[r2SCAN] FeRuO₄ (I4₁md, tetragonal): magnetization M = 0.0 μ_B/atom
[r2SCAN] ScF₃ (Pnma, orthorhombic): magnetization M = 0.0 μ_B/atom
[r2SCAN+U] Ca₃Co₃Fe₂O₁₂ (I4₁/acd, tetragonal): magnetization M = 0.1 μ_B/atom
[r2SCAN] Y₂MnAl₃ (R3̄m, rhombohedral): magnetization M = 0.6 μ_B/atom
[r2SCAN] Tc₃Mn₄Os (Pm, monoclinic) (remark: the magnetic order is undecided): magnetization M = 0.0 μ_B/atom
[r2SCAN] CdFe₂Te₄ (Pmn2₁, orthorhombic): magnetization M = 0.0 μ_B/atom
[optB86b-vdW] Zn₂ScGaS₅ (R3m, rhombohedral): magnetization M = 0.0 μ_B/atom
[r2SCAN+rVV10] ZnCr₂ZrSe₆ (Cm, monoclinic) (remark: the magnetic order is undecided): magnetization M = 0.6 μ_B/atom
[PBEsol] LaTiN2 (P4/nmm): magnetization M = 0.0 μ_B/atom
[r2SCAN] ScTa₆Ge (F4₁32, cubic): magnetization M = 0.0 μ_B/atom
[r2SCAN+rVV10] Cr₂SnBi₄ (P2₁/m, monoclinic): magnetization M = 0.0 μ_B/atom
[OFR2] Mn3Ni (Pm-3m): magnetization M = 0.3 μ_B/atom